Calculations on the neutral point defect v(Na) (6-fold site) in Na2CaP2O7 (sodium calcium pyrophosphate) (#2) (48-atom supercell) with DFT-r2SCAN yield a total spin moment ms of the cell of 1 μB and a largest atomic spin magnetic moment of 0.114 μB. Calculations on the (001) surface of FeCr2S4 (iron chromium sulfide) (#12) (slab thickness = 10.2 Å) with DFT-PBEsol yield a magnetic moment of 0.43 μ_B/atom. Calculations on the (110) surface of KHgTlTe (F-43m) (11.3 Å film) with DFT-r2SCAN (remark: doubtful: the cells may differ in a second way, such as a distortion that only some of them made, so their differences needn't come from the stated change) yield a theoretical band-gap energy of 1.49 eV. Calculations on the (0001) surface of Ga3Bi (P63/mmc) (11.5 Å film) with DFT-r2SCAN yield a work function Φ of 4.24 eV. Calculations on the neutral point defect Ti(Sn) in ScTiSnN (#186) (32-atom supercell) with DFT-HSE06 yield a density of states N(E) averaged over approximately EF ± 0.4 eV of 0.397 states/eV per atom. Calculations on the point defect Zr(Sr) (site 1 of 2) in Sr2CuGa (#160) (on 1 of 14 sublattice sites) with DFT-PBEsol yield an energy of substitution of 1.15 eV. Calculations on the BaPtNiAl5(100) surface (#44) (slab thickness = 6.2 Å) with WC (remark: doubtful: it includes the strain energy of another functional's geometry) yield a surface energy per unit area of 1.38 J m⁻². With DFT-HSE06, we obtain for C substituting for As (site 1 of 2) in RuAsSe (P21) (1 in 12) (remark: doubtful: a hybrid seldom loses a moment, so this one has probably kept a false state from its start) a theoretical widest DOS gap near the Fermi level EF of 1.283 eV, a theoretical HOMO-LUMO gap of 0.000 eV, a total spin moment ms of the cell of 0.000 μB and a largest atomic spin magnetic moment of 0.000 μB. With vdW-DF2, we obtain for Sr4Ni2AgAuAl8 (#8) (remark: doubtful: it includes the strain energy of another functional's geometry) an E_mix (ref. Sr2NiAuAl4 and Sr2NiAgAl4, both Amm2) of 0.525 meV atom⁻¹. Calculations on BaAg2BiAs (#129) with DFT-r2SCAN yield a cell parameter a of 4.743 Å and a c-axis lattice parameter of 11.70 Å. With DFT-r2SCAN, we obtain for the point defect Mo(Ir) in CsCl-type IrAl (6.25% Mo-doped) a cell parameter a of 2.998 Å, an average nearest-neighbor distance at the 8-coordinate dopant site of 2.572 Å and a relative change in volume per atom of 0.550 %. With PBEsol+DMFT, we obtain for TiVO4 (#109) a largest lasting magnetic moment of any d shell in the paramagnetic regime of 0.748 μB and a largest instantaneous d-shell magnetic moment of 1.575 μB. With DFT-r2SCAN, we obtain for Ga substituting for Si (site 1 of 2) in Hf2MoPtSi2 (Pmc21) (1 in 8) an energy of substitution of 0.83 eV. With BEEF-vdW, we obtain for the (10-10) surface of MgY3N (R-3c) (3.9 Å film) (remark: doubtful: it includes the strain energy of another functional's geometry) a surface energy per unit area of 1.10 J m⁻². With DFT-r2SCAN, we obtain for LaAgSb (#194) a theoretical HOMO-LUMO gap of 0.000 eV. Calculations on the CoNi2Ga6(10-10) surface (#164) (slab thickness = 3.5 Å) with DFT-r2SCAN yield a density of states N(E) averaged over approximately EF ± 0.2 eV of 0.509 states/eV per atom. Calculations on the point defect S(O) (site 1 of 3) in thortveitite-type calcium pyroarsenate (#12) (on 1 of 21 sublattice sites) with rMS-RPBEl (remark: doubtful: it includes the strain energy of another functional's geometry) yield an energy of substitution of 3.14 eV. With rVV10, we obtain for NbMoS3Se (#6) (remark: without LO-TO splitting) a highest Γ-point phonon frequency of 368 1/cm. With DFT-HSE06, we obtain for hexagonal YH3O3 a theoretical band-gap energy of 5.58 eV. Calculations on the neutral point defect In(i) in PdIn6 (#123) (Pd-rich case, periodic cell with 28 atoms) with DFT-PBEsol yield a formation enthalpy of 0.72 eV. Calculations on CoNi2Te2 (#72) with DFT (LDA) yield a density of states N(E) averaged over approximately EF ± 0.2 eV of 0.558 states/eV per atom. Calculations on a sheet of PtTeSe4 (C2/m) (3 layers) with EV93 yield an EA of 4.57 eV. Calculations on MgSc4AgZn2 (#12) with BEEF-vdW yield a theoretical band-gap energy of 0.00 eV. Calculations on NiVO4 (#12) with PBEsol+DMFT yield a largest lasting magnetic moment of any d shell in the paramagnetic regime of 0.742 μB, a largest instantaneous d-shell magnetic moment of 1.393 μB and a mass enhancement factor of 2.272. Calculations on the point defect B(C) (next to 6 Hf) in Hf2ZrC2N (#156) (12.5% B-doped) with DFT-r2SCAN yield a density of states N(E) averaged over approximately EF ± 0.4 eV of 0.164 states/eV per atom. Calculations on the point defect Lu(Y) in Y4SiSb2 (#122) (on 1 of 16 sublattice sites) with DFT-r2SCAN yield a cell parameter a of 8.961 Å, a c-axis lattice parameter of 9.260 Å, an average nearest-neighbor distance at the 9-coordinate dopant site of 3.250 Å and a relative change in volume per atom of -0.462 %. With PET-OMAD-S (machine-learned potential), we obtain for the neutral point defect Va(Cr) in V4Cr (#166) (V-rich case, periodic cell with 35 atoms) a formation enthalpy of 2.26 eV. With PBEsol+SOC, we obtain for ZrFe2OsB2 (Cmmm) a magnetic moment of 0.36 μ_B/atom. With r²SCAN+rVV10, we obtain for a two-dimensional (2D) nanosheet of In2SeS (#44) (2 ML) an EA of 4.47 eV. With DFT-PBEsol, we obtain for the CsVCl6(010) surface (#12) (slab thickness = 10.3 Å) a surface energy per unit area of 0.04 J m⁻². Calculations on Na substituting for Rb in Rb2KVOF5 (I4mm) (1 in 6) with vdW-DF2 yield a total spin moment ms of the cell of 3.002 μB and a largest atomic spin magnetic moment of 0.982 μB. Calculations on the point defect Zn(Cu) (next to 8 Al, 1 Cu and 5 Ir) in Ir2Ni3Cu3Al8 (#99) (on 1 of 6 sublattice sites) with PET-MAD-S 1.6 (machine-learned potential) yield an energy of substitution of 0.63 eV.